## VY2AsO8 (I-4m2)
SevenNet-0+D3(BJ) (machine-learned potential) results
G_VRH: 47.21 GPa
Hill-averaged Young's modulus: 126.5 GPa
elastic constant C11: 227.9 GPa
elastic constant C12: 56.49 GPa
elastic constant C13: 87.88 GPa
elastic constant C33: 280.0 GPa

## MoZr2HfC4 (C2/m)
hybrid DFT (HSE06) results
remark: doubtful: it includes the strain energy of another functional's geometry
enthalpy of formation: -0.74 eV/atom

## BiSc8SbTe6 (Immm)
SevenNet-l3i5 (machine-learned potential) results
enthalpy of formation: -1.09 eV/atom

## Zn3Ta (10-11) (P63/mmc), 9.4 Å thick
BEEF-vdW results
work function φ: 4.51 eV

## Rh3TiZr2 (001) (Immm), 14.6 Å thick
r2SCAN+SOC results
work function φ: 3.88 eV

## AuCu2InSn4 (P-3m1), Pd substituting for Cu, 1 in 8
MACE-MPA-0 (machine-learned potential) results
substitution energy: -1.09 eV

## CoFe2Sr3O9 (P-3m1), Ta replacing Sr (Ta_Sr) (site 1 of 2), 1-in-9 replacement
DFT (r2SCAN) results
spin polarization near the Fermi level: -20.04 %
total spin moment per cell: 24.64 Bohr magnetons
largest local spin magnetic moment μ_spin: 3.168 Bohr magnetons

## Y8Pt3PSe4 (R-3m), neutral Y vacancy (next to 3 Pt and 3 Se), 32-atom cell, from the pure elements
DFT (r2SCAN) results
remark: doubtful: it includes the strain energy of another functional's geometry
energy of formation: 2.29 eV

## Au4AgSn (C2/m)
DFT (r2SCAN) results
length of lattice vector a: 5.080 Å
unit cell dimension b: 8.910 Å
unit cell dimension c: 5.070 Å
density: 15.27 g/cm3
mean nearest-neighbour distance: 2.931 Å
conventional unit cell angle β: 105.9 deg

## In5PAs4 (Imm2)
GW (G0W0 from r2SCAN) results
calculated minimum direct energy gap: 0.525 eV

## Cu2Ni2Ru (11-20) (R-3m), 6.4 Å thick
PBEsol+SOC results
magnetic moment per atom: 0.13 μ_B/atom

## Al2Nb3 (P4/mbm)
AM05 results
remark: doubtful: it includes the strain energy of another functional's geometry
enthalpy of formation: -0.25 eV/atom

## D019 InTi3 (10-10) (P63/mmc), 5.1 Å thick
DFT (r2SCAN) results
surface formation energy: 1.69 J/m^2

## HgNaCsS2 (C2/m), neutral Na vacancy (V_Na), 30-atom simulation cell, with respect to the elemental phases
SevenNet-l3i5+D3(BJ) (machine-learned potential) results
energy of formation: 2.44 eV

## Mn4NbZr (P-3m1)
TASK results
calculated band-gap energy: 0.00 eV

## ZnHg2MgS4 (11-20) (R3m), 6.0 Å thick
HISS results
EA: 3.70 eV

## PdCo4Hf5 (P4/mmm)
DFT (r2SCAN) results
length of lattice vector a: 3.179 Å
unit cell dimension c: 16.21 Å

## PdLaGe2Si, (100)-oriented slab, ~11 Å thick, indexed on the ordered crystal's axes
DFT (PBEsol) results
work function φ: 3.98 eV

## Cu3PtSr2Ge4 (C222)
hybrid DFT (HSE06) results
density of states N(E) averaged over approximately E_F ± 0.4 eV: 0.345 states/eV per atom

## CdPb2SeTe2 (010) (Imm2), 6.2 Å thick
hybrid DFT (HSE06) results
calculated band-gap energy: 1.18 eV

## NiAs-type BaO (10-10) (P63/mmc), 13.0 Å thick
BLYP results
remark: doubtful: it includes the strain energy of another functional's geometry
surface formation energy: 0.67 J/m^2

## MgIr2 (P63/mmc), (10-10) surface, 13.4 Å film
DFT (PBEsol) results
work function φ: 4.27 eV

## CrPd4 (I4/m), (110) surface, 8.6 Å film
MVS results
remark: not the ground state
magnetic moment per atom: 0.70 μ_B/atom

## Bi3La7N2 (010) (Cmmm), 12.7 Å thick
hybrid DFT (HSE06) results
density of states N(E) averaged over approximately E_F ± 0.2 eV: 0.630 states/eV per atom

## L12 PdCu3 (Pm-3m)
LDA (VWN) results
density of states N(E) averaged over approximately E_F ± 0.4 eV: 0.406 states/eV per atom

## Zr4H3F (I-42m)
SevenNet-0 (machine-learned potential) results
enthalpy of formation: -0.74 eV/atom

## B2 RuV (Pm-3m)
DFT (r2SCAN) results
remark: doubtful: the cells may be in different spin or electronic states, so their differences needn't come from the stated change
density of states N(E) averaged over approximately E_F ± 0.4 eV: 1.541 states/eV per atom

## CuAu3, (0001)-oriented slab, film thickness ca. 12 Å, {0001} surface in the underlying hexagonal setting, Pd substitution at the outermost Au positions
DFT (r2SCAN) results
density of states N(E) averaged over approximately E_F ± 0.2 eV: 0.408 states/eV per atom

## AlFe14Si (P4/mmm), neutral Fe vacancy (V_Fe) (site 5 of 5), 32-atom supercell
r2SCAN+rVV10 results
density of states N(E) averaged over approximately E_F ± 0.4 eV: 0.610 states/eV per atom
spin polarization near the Fermi level: -41.03 %
total spin moment per cell: 68.66 Bohr magnetons
largest local spin magnetic moment μ_spin: 2.934 Bohr magnetons

## Ga2AlP3 (Cm), neutral P vacancy (site 4 of 6), 36-atom cell
DFT (LDA) results
calculated width of the largest electronic gap close to E_F: 0.964 eV
calculated HOMO-LUMO gap: 0.000 eV

## VNi3 (P63/mmc), (10-10) surface, 8.5 Å film
DFT (LDA) results
calculated band-gap energy: 0.00 eV

## CoZr5Sb3 (P63/mcm)
HSEsol results
density of states N(E) averaged over approximately E_F ± 0.4 eV: 0.522 states/eV per atom